Calculated properties

ScHf₄Zn₅ (110) (space group P4/mmm, tetragonal), 9.2-Å-thick slab by HISS (remark: doubtful: it includes the strain energy of another functional's geometry) → surface energy per unit area 1.9 J/m2
Co₄Ni₅ (100) (space group I4/mmm, tetragonal), 3.7-Å-thick slab by SOGGA (remark: doubtful: it includes the strain energy of another functional's geometry) → surface energy per unit area 2.9 J/m2
BeTl₂SiTe₄ (100) (space group I-42m, tetragonal), 8.3-Å-thick slab by DFT-HSE06 → surface energy per unit area 0.1 J/m2
WNi₃ (0001) (space group P6₃/mmc, hexagonal), 4.2-Å-thick slab by DFT (LDA) (remark: doubtful: it includes the strain energy of another functional's geometry) → surface energy per unit area 2.9 J/m2
IrCu (010) (space group C2/m, monoclinic), 8.0-Å-thick slab by DFT-HSE06 (remark: doubtful: it includes the strain energy of another functional's geometry) → surface energy per unit area 2.0 J/m2
ordered Cd₀.₂Zn₀.₈S₀.₄Se₀.₆ (11-20) (space group R3m, rhombohedral), 4.0-Å-thick slab by PET-OMat-S (machine-learned potential) → surface energy per unit area 0.2 J/m2
RbNaS (100) (space group P4/nmm, tetragonal), 11.6-Å-thick slab by PET-OMAD-S (machine-learned potential) → surface energy per unit area 0.4 J/m2
MgZn2Te3 (space group I-4m2), (100) surface, 4.4 Å film by DFT (LDA) (remark: doubtful: it includes the strain energy of another functional's geometry) → surface energy per unit area 0.4 J/m2
Co₄Ni₃ (0001) (space group P6₃/m, hexagonal), 4.0-Å-thick slab by DFT-HSE06 (remark: doubtful: it includes the strain energy of another functional's geometry) → surface energy per unit area 1.7 J/m2
CuIrS₂ (001) (space group C2/m, monoclinic), 12.2-Å-thick slab by DFT-HSE06 → surface energy per unit area 0.9 J/m2
HfNbAg (100) (space group P4/nmm, tetragonal), 6.8-Å-thick slab by HSEsol (remark: doubtful: it includes the strain energy of another functional's geometry) → surface energy per unit area 2.2 J/m2
ordered SrS₀.₂Se₀.₈ (100) (space group I4/mmm, tetragonal), 6.5-Å-thick slab by PET-OMat-S (machine-learned potential) → surface energy per unit area 0.8 J/m2